r2SCAN ΔSCF on r2SCAN+rVV10 geometries gives a surface Ru atom (bonded to 9 Ru, and to N and Si of the adsorbate; level with the adsorbate-free surface's top heavy atom) beside reacted trisilylamine (split into H6NSi3 (on Ru) and 3 × H (on Ru)) on clean Ru(0001) (coverage = 0.99/nm2) (remark: its lab check passed, but had no case like this; other products may be lower) a Ru 3d5/2 binding energy (referenced to the Fermi level, calibrated to one measured line) of 279.93 eV, a Ru 3d5/2 CLS relative to the substrate component of -0.07 eV, a Ru 3d5/2 BE shift from the substrate line (initial-state part only) of -0.09 eV and a final-state contribution to the Ru 3d5/2 core-level shift relative to the substrate peak of 0.02 eV.